DFT results

Al2Fe5 [R-3m, #166]
functional: PET-OMat-S (machine-learned potential)
B_0: 140 GPa